* cubic barium manganese plutonium oxide (Ba2MnPuO6) in Fm-3m: r2SCAN+U shifted to the HSE06 gap refractive index extrapolated to infinite wavelength 3.48, ε_inf 12.1, real part of the complex refractive index at 589 nm 1.70, energy at which direct absorption first reaches 1 per micrometre 0.85 eV, theoretical blueshift of the absorption onset from the bandgap 0.22 eV, energy at which direct absorption first reaches 10 per micrometre 0.89 eV
* rhombohedral potassium palladium sulfide (KPd2S3) in R-3m: r2SCAN shifted to the HSE06 gap refractive index extrapolated to infinite wavelength 2.91, ε_inf 8.48, real part of the complex refractive index at 589 nm 4.18, double refraction at long wavelengths 0.656, Δn at 589 nm 1.925, energy at which direct absorption first reaches 1 per micrometre 1.84 eV
* monoclinic cesium thallium molybdenum chloride (CsTl2MoCl8) in P2/m: r2SCAN+U+rVV10 shifted to the HSE06 gap refractive index extrapolated to infinite wavelength 3.06, ε_inf 9.35, real part of the complex refractive index at 589 nm 1.83, double refraction at long wavelengths 1.550, Δn at 589 nm 0.766, energy at which direct absorption first reaches 1 per micrometre 0.48 eV
* rhombohedral AuSbS2 in R-3m: r2SCAN+rVV10 shifted to the HSE06 gap refractive index extrapolated to infinite wavelength 3.21, ε_inf 10.3, real part of the complex refractive index at 589 nm 3.92, double refraction at long wavelengths 0.334, Δn at 589 nm 0.370, energy at which direct absorption first reaches 1 per micrometre 2.34 eV
* cubic thallium calcium cadmium fluoride (Tl4CaCd3F12) in Im-3m: r2SCAN shifted to the HSE06 gap refractive index extrapolated to infinite wavelength 1.73, ε_inf 3.00, real part of the complex refractive index at 589 nm 1.76, V-number 35, energy at which direct absorption first reaches 1 per micrometre 5.43 eV, theoretical blueshift of the absorption onset from the bandgap 0.05 eV
* rhombohedral silver aluminum selenide (AgAlSe2) in R-3m: r2SCAN shifted to the HSE06 gap refractive index extrapolated to infinite wavelength 2.64, ε_inf 6.95, real part of the complex refractive index at 589 nm 2.89, double refraction at long wavelengths 0.268, Δn at 589 nm 0.261, energy at which direct absorption first reaches 1 per micrometre 2.21 eV [observed: AgAlSe2 (chalcopyrite, I-42d): refractive index = 2.47]
* rhombohedral TmOCl in R-3m: r2SCAN+rVV10 shifted to the HSE06 gap refractive index extrapolated to infinite wavelength 1.85, ε_inf 3.42, real part of the complex refractive index at 589 nm 1.87, double refraction at long wavelengths 0.022, Δn at 589 nm 0.023, V-number 51
* triclinic C10H15ClN4OSZn in P-1: r2SCAN+rVV10 shifted to the HSE06 gap refractive index extrapolated to infinite wavelength 1.90, ε_inf 3.63, real part of the complex refractive index at 589 nm 2.06, double refraction at long wavelengths 0.604, Δn at 589 nm 0.914, energy at which direct absorption first reaches 1 per micrometre 2.80 eV
* trigonal lanthanum titanium niobium oxide (LaTiNbO6) in P-31c: r2SCAN shifted to the HSE06 gap refractive index extrapolated to infinite wavelength 2.11, ε_inf 4.46, real part of the complex refractive index at 589 nm 2.17, double refraction at long wavelengths 0.086, Δn at 589 nm 0.095, V-number 28
* Rb4ZnSi2O7 in P-1: r2SCAN shifted to the HSE06 gap refractive index extrapolated to infinite wavelength 1.58, ε_inf 2.49, real part of the complex refractive index at 589 nm 1.59, double refraction at long wavelengths 0.036, Δn at 589 nm 0.038, V-number 54
* orthorhombic barium aluminum arsenide (Ba5Al2As6) in Pbam: r2SCAN+rVV10 shifted to the HSE06 gap refractive index extrapolated to infinite wavelength 3.11, ε_inf 9.65, real part of the complex refractive index at 589 nm 3.43, double refraction at long wavelengths 0.098, Δn at 589 nm 0.543, energy at which direct absorption first reaches 1 per micrometre 1.27 eV
* tetragonal lithium tantalum oxide (Li3TaO4) in I4/mmm: r2SCAN shifted to the HSE06 gap refractive index extrapolated to infinite wavelength 1.99, ε_inf 3.97, real part of the complex refractive index at 589 nm 2.04, double refraction at long wavelengths 0.178, Δn at 589 nm 0.191, V-number 33
* triclinic manganese aluminum tungsten oxide (MnAlW2O8) in P-1: r2SCAN+U shifted to the HSE06 gap refractive index extrapolated to infinite wavelength 2.45, ε_inf 5.99, real part of the complex refractive index at 589 nm 2.66, double refraction at long wavelengths 0.192, Δn at 589 nm 0.346, energy at which direct absorption first reaches 1 per micrometre 1.33 eV
* CeGdO2Br2 in P4mm: r2SCAN+rVV10 shifted to the HSE06 gap refractive index extrapolated to infinite wavelength 1.94, ε_inf 3.76, real part of the complex refractive index at 589 nm 1.97, double refraction at long wavelengths 0.059, Δn at 589 nm 0.062, V-number 50
* hexagonal barium europium iodide (Ba2EuI6) in P-62m: r2SCAN+rVV10 shifted to the HSE06 gap refractive index extrapolated to infinite wavelength 1.98, ε_inf 3.91, real part of the complex refractive index at 589 nm 2.02, double refraction at long wavelengths 0.021, Δn at 589 nm 0.022, V-number 30
* orthorhombic rubidium potassium silver bromide (RbK2AgBr4) in Cmcm: r2SCAN+rVV10 shifted to the HSE06 gap refractive index extrapolated to infinite wavelength 1.69, ε_inf 2.87, real part of the complex refractive index at 589 nm 1.72, double refraction at long wavelengths 0.022, Δn at 589 nm 0.026, V-number 31
* Tm2Te4O11 in C2/c: r2SCAN shifted to the HSE06 gap refractive index extrapolated to infinite wavelength 2.09, ε_inf 4.38, real part of the complex refractive index at 589 nm 2.15, double refraction at long wavelengths 0.238, Δn at 589 nm 0.265, V-number 27
* trigonal nickel palladium chloride (NiPdCl6) in P-31c: r2SCAN+U+rVV10 shifted to the HSE06 gap refractive index extrapolated to infinite wavelength 2.36, ε_inf 5.58, real part of the complex refractive index at 589 nm 2.69, double refraction at long wavelengths 0.074, Δn at 589 nm 0.104, energy at which direct absorption first reaches 1 per micrometre 2.55 eV
* Li4MnSi2O7 in Cc: r2SCAN+U shifted to the HSE06 gap refractive index extrapolated to infinite wavelength 1.63, ε_inf 2.66, real part of the complex refractive index at 589 nm 1.65, double refraction at long wavelengths 0.013, Δn at 589 nm 0.013, V-number 62
* monoclinic thallium bismuth scandium selenide (Tl3BiSc2Se6) in C2/m: r2SCAN shifted to the HSE06 gap+SOC refractive index extrapolated to infinite wavelength 3.35, ε_inf 11.2, real part of the complex refractive index at 589 nm 4.24, double refraction at long wavelengths 0.137, Δn at 589 nm 0.163, energy at which direct absorption first reaches 1 per micrometre 1.59 eV
* tetragonal Ga2SiS in I-42d: r2SCAN shifted to the HSE06 gap refractive index extrapolated to infinite wavelength 3.10, ε_inf 9.61, real part of the complex refractive index at 589 nm 3.63, double refraction at long wavelengths 0.095, Δn at 589 nm 0.240, energy at which direct absorption first reaches 1 per micrometre 2.28 eV
* triclinic C6H2ClLi2N9 in P1: r2SCAN+rVV10 shifted to the HSE06 gap refractive index extrapolated to infinite wavelength 1.95, ε_inf 3.81, real part of the complex refractive index at 589 nm 2.04, double refraction at long wavelengths 0.597, Δn at 589 nm 0.703, V-number 14
* triclinic C11H13N3O8 in P-1: r2SCAN+rVV10 shifted to the HSE06 gap refractive index extrapolated to infinite wavelength 1.65, ε_inf 2.74, real part of the complex refractive index at 589 nm 1.68, double refraction at long wavelengths 0.272, Δn at 589 nm 0.292, V-number 36
* tetragonal rubidium iron chloride (Rb2FeCl4) in I4/mmm: r2SCAN+U+rVV10 shifted to the HSE06 gap refractive index extrapolated to infinite wavelength 1.69, ε_inf 2.86, real part of the complex refractive index at 589 nm 1.72, double refraction at long wavelengths 0.007, Δn at 589 nm 0.007, V-number 37